We ran r2SCAN and r2SCAN+rVV10 on P-phase copper(I) tetrathiomolybdate (remark: signs depend on the cell's orientation) and found that its ionic part of the EO coefficient r41 is 0.07 pm/V and its ionic part of the EO coefficient r63 is 0.27 pm/V. We ran r2SCAN and r2SCAN+rVV10 on Ag2Ga2Te3S (C2) (remark: signs depend on the cell's orientation) and found that its ionic part of the EO coefficient r63 is -0.80 pm/V, its ionic part of the EO coefficient r12 is 0.89 pm/V, its ionic part of the EO coefficient r52 is -0.37 pm/V, its ionic part of the EO coefficient r41 is -0.34 pm/V, its ionic part of the EO coefficient r43 is -0.72 pm/V and its ionic part of the EO coefficient r32 is -0.53 pm/V. We ran r2SCAN and r2SCAN+rVV10 on Cd4ZnSe5 (R3m) (remark: signs depend on the cell's orientation) and found that its ionic part of the EO coefficient r33 is -0.62 pm/V, its ionic part of the EO coefficient r22 is 0.58 pm/V, its ionic part of the EO coefficient r51 is 0.42 pm/V and its ionic part of the EO coefficient r13 is 0.24 pm/V. We ran r2SCAN and r2SCAN+rVV10 on BaMg2BiSb (P3m1) (remark: signs depend on the cell's orientation) and found that its ionic part of the EO coefficient r33 is 0.06 pm/V, its ionic part of the EO coefficient r13 is -0.54 pm/V, its ionic part of the EO coefficient r22 is -0.03 pm/V and its ionic part of the EO coefficient r51 is 0.01 pm/V. When Ba2YScO5 (Cmc2_1) is calculated with r2SCAN (remark: signs depend on the cell's orientation), the ionic part of the EO coefficient r13 is 1.22 pm/V, the ionic part of the EO coefficient r42 is 1.10 pm/V, the ionic part of the EO coefficient r23 is 1.09 pm/V, the ionic part of the EO coefficient r51 is 0.26 pm/V and the ionic part of the EO coefficient r33 is 0.52 pm/V. We ran r2SCAN on Sr2BiVO6 (Cmc2_1) (remark: signs depend on the cell's orientation) and found that its ionic part of the EO coefficient r13 is 1.66 pm/V, its ionic part of the EO coefficient r23 is 0.91 pm/V, its ionic part of the EO coefficient r42 is 0.74 pm/V, its ionic part of the EO coefficient r51 is 0.36 pm/V and its ionic part of the EO coefficient r33 is 0.32 pm/V. We ran r2SCAN on BaGaF5 (P2_12_12_1) (remark: signs depend on the cell's orientation) and found that its ionic part of the EO coefficient r52 is -0.57 pm/V, its ionic part of the EO coefficient r41 is -0.32 pm/V and its ionic part of the EO coefficient r63 is -0.11 pm/V. When aluminum selenide (Cc) is calculated with r2SCAN and r2SCAN+rVV10 (remark: signs depend on the cell's orientation), the ionic part of the EO coefficient r33 is -0.96 pm/V, the ionic part of the EO coefficient r21 is -0.18 pm/V, the ionic part of the EO coefficient r62 is -0.11 pm/V, the ionic part of the EO coefficient r23 is 0.69 pm/V, the ionic part of the EO coefficient r11 is -0.13 pm/V and the ionic part of the EO coefficient r42 is 0.22 pm/V. We ran r2SCAN on Ga4AsP3 (P-43m) (remark: signs depend on the cell's orientation) and found that its ionic part of the EO coefficient r41 is -0.59 pm/V. We ran r2SCAN and r2SCAN+rVV10 on HgCd7Te8 (F-43m) (remark: signs depend on the cell's orientation) and found that its ionic part of the EO coefficient r41 is 1.24 pm/V. We ran r2SCAN on SbP3O9 (Cc) (remark: signs depend on the cell's orientation) and found that its ionic part of the EO coefficient r33 is -3.27 pm/V, its ionic part of the EO coefficient r11 is 3.92 pm/V, its ionic part of the EO coefficient r31 is 2.62 pm/V, its ionic part of the EO coefficient r21 is 2.51 pm/V, its ionic part of the EO coefficient r53 is 1.14 pm/V and its ionic part of the EO coefficient r62 is 1.19 pm/V. When MgHgSe2 (Cm) is calculated with r2SCAN and r2SCAN+rVV10 (remark: signs depend on the cell's orientation), the ionic part of the EO coefficient r11 is 5.08 pm/V, the ionic part of the EO coefficient r42 is -5.44 pm/V, the ionic part of the EO coefficient r23 is -2.81 pm/V, the ionic part of the EO coefficient r31 is -2.39 pm/V, the ionic part of the EO coefficient r62 is -2.17 pm/V and the ionic part of the EO coefficient r21 is -1.92 pm/V.